DFT results

Q: What does PET-OMat-S (machine-learned potential) give for Pt5Pd2NiSi8 (Pm, monoclinic) ([010] axis strained uniaxially by -1.2%)?
A: The energy relative to the unstrained cell is 0.789 meV/atom and the uniaxial stress, positive in tension is -1.374 GPa.

Q: What does CHGNet 0.3.0 (machine-learned potential) give for TiTa (Cmmm, orthorhombic) ([100] axis strained by +2.4%, remaining dimensions unchanged)?
A: The energy relative to the unstrained cell is 4.490 meV/atom and the uniaxial stress, positive in tension is 3.462 GPa.

Q: What does PET-OMAD-S (machine-learned potential) give for a 2D sheet of Sn4S5Se3 (uniaxial strain ε_yy = +1%, y in-plane and ⊥ shortest lattice vector)?
A: The energy relative to the unstrained cell is 0.750 meV/atom and the uniaxial stress, positive in tension is 0.595 N/m.

Task: estimate the SevenNet-l3i5 (machine-learned potential) result for Cu4BiAs3S4 (Pm, monoclinic) (biaxial ε_∥ = +1.6%, (001) plane).
Answer: energy relative to the unstrained cell 2.644 meV/atom and mean in-plane stress, positive in tension 1.265 GPa

Task: estimate the PET-OMat-S (machine-learned potential) result for InGa2Al2Sb5 (R3m) (+1.8% shear strain between [11-20] and [1-100]).
Answer: energy relative to the unstrained cell 0.850 meV/atom and shear stress 0.483 GPa

Q: What does PET-OMAD-S (machine-learned potential) give for lithium metaaluminate (P41212, tetragonal) (biaxial ε_∥ = +0.5%, (001) plane)?
A: The energy relative to the unstrained cell is 0.251 meV/atom and the mean in-plane stress, positive in tension is 0.766 GPa.

Q: What does PET-MAD-S 1.6 (machine-learned potential) give for cubic perovskite barium titanium oxide (shear strain of +1.12% between the [001] and [110] directions)?
A: The energy relative to the unstrained cell is 0.652 meV/atom and the shear stress is 1.436 GPa.

Task: estimate the GFN1-xTB (tight binding) result for Ru7Co (Amm2, orthorhombic) ([001] axis strained uniaxially by -1%).
Answer: energy relative to the unstrained cell 1.375 meV/atom and uniaxial stress, positive in tension -3.366 GPa

Task: estimate the CHGNet 0.3.0 (machine-learned potential) result for manganese niobate (P42/mnm, tetragonal) ([110] axis strained uniaxially by -1.6%).
Answer: energy relative to the unstrained cell 2.069 meV/atom and uniaxial stress, positive in tension -3.359 GPa

Q: What does PET-MAD-S 1.6 (machine-learned potential) give for Ga2NP (P3m1) (+1.2% uniaxial strain along [0001])?
A: The energy relative to the unstrained cell is 1.698 meV/atom and the uniaxial stress, positive in tension is 2.784 GPa.

Task: estimate the SevenNet-0 (machine-learned potential) result for Cd2Zn2Se3Te (Cm) (-3% biaxial strain in the (001) plane).
Answer: energy relative to the unstrained cell 8.887 meV/atom and mean in-plane stress, positive in tension -1.708 GPa

Q: What does PET-OMat-S (machine-learned potential) give for Al4HfZrC5 (R3m) (+0.75% biaxial strain in the (0001) plane)?
A: The energy relative to the unstrained cell is 1.881 meV/atom and the mean in-plane stress, positive in tension is 3.285 GPa.

Q: What does MACE-MPA-0 (machine-learned potential) give for rhombohedral BiFeO3 (R3c) (+2% uniaxial strain along [0001])?
A: The energy relative to the unstrained cell is 1.920 meV/atom and the uniaxial stress, positive in tension is 2.406 GPa.

Q: What does DFT-PBEsol give for In2GaAs3 (I-4m2) (+1.2% biaxial strain in the (001) plane)?
A: The energy relative to the unstrained cell is 1.829 meV/atom and the mean in-plane stress, positive in tension is 0.938 GPa.

Task: estimate the DFT-PBE result for Fe7Co (P2/m) (+1.6% biaxial strain in the (100) plane) (remark: doubtful).
Answer: energy relative to the unstrained cell 5.615 meV/atom

Q: What does PET-OMAD-S (machine-learned potential) give for Na2TaNbO6 (R3) (+0.5% uniaxial strain along [0001])?
A: The energy relative to the unstrained cell is 0.168 meV/atom and the uniaxial stress, positive in tension is 0.867 GPa.